Computed values

| formula | space group | system | method | remark | step dipole moment per period (positive if it lowers the work function) [D] |
|---|---|---|---|---|---|
| Rh | Fm-3m, cubic | ledge along [1-10] on the (110)-oriented surface, vicinal model: unreconstructed (5 5 -1), single-height steps, terrace width = 9.4 Å | r²SCAN+rVV10 on rescaled PBEsol geometries | run without spin, though a magnetic state lies lower; rough, as it depends on the slab's thickness; such dipoles came out smaller than the few measured ones | -0.060 |